Calculated properties

crystal  symmetry  case  method  remark  result
orthorhombic FeNb5 (100) surface  Cmmm, No. 65  4.5 Å film  MS-B86bl  -  electronic DOS in a window of about ±0.2 eV centered on the Fermi energy 1.328 states/eV per atom; DOS spin polarization near EF -3.64 %; largest local magnetic moment (spin contribution) 0.666 Bohr magnetons
triclinic CrSr2N3  P-1, No. 2  -  r2SCAN+rVV10  doubtful  calculated width of the largest electronic gap close to EF 0.919 eV
tetragonal Al6CoRu5  P4/mmm, No. 123  V_Ru⁰ (site 3 of 3), 24-atom cell, from the pure elements  PET-OMat-S (machine-learned potential)  -  formation energy 1.20 eV
orthorhombic Pt13Co3  Amm2, No. 38  V_Co⁰ (next to 2 Co and 10 Pt), 32-atom cell, Co-rich  r²SCAN  -  formation energy 0.91 eV
rhombohedral Sr4N2BrI  R-3m, No. 166  C_N, 1 in 8  r²SCAN  -  net spin magnetization integrated over the cell 1 Bohr magnetons
perovskite TiYO3  -  Ru_Ti, 1 in 8  HSE06  -  calculated E_LUMO − E_HOMO 0.799 eV; net spin magnetization integrated over the cell 6 Bohr magnetons; largest local magnetic moment (spin contribution) 0.732 Bohr magnetons
Sb6S4Se2Te3  Cm  sheet, 1 layer  r2SCAN+D3(BJ)  -  CBM effective mass 0.15 m0
trigonal CuNi2Co2  P-3m1, No. 164  -  PBEsol+SOC  -  calculated bandgap energy 0.00 eV